1. Sr2ZrRuO6 (C2/m, No. 12): DFT-PBE volume 13.3 Å³ per atom